Computed values

[PBEsol] clean Si(001)-2×1, band of the wag of SiH2 bonded to C and Ge (mixed with the rock of CH3 bonded to Si; one mode per cell) at the reacting site after the step SiH3CH3(g) → SiH2CH3* + H* (at the two atoms of one dimer (bare Si and bare Ge)), 2.4 nm² cell (remark: not checked against measurements; the product may have lower forms): per-cell infrared absorption intensity for light polarized normal to the surface = 9.9 km/mol
[r²SCAN+rVV10] alpha-cristobalite SiO2 (101) surface carrying 4.9 × 10¹⁴ single silanols/cm², band of the rock of CH2 bonded to C and Si (mixed with the rock of CH3 bonded to C; rock of CH2 bonded to two C; one mode per cell) at the reacting site after the step O-H* + Si(nPr)Cl3 → O-Si(nPr)Cl2* + HCl, cell area 1.6 nm² (remark: not checked against measurements; the product may have lower forms): per-cell infrared absorption intensity for light polarized normal to the surface = 0.9 km/mol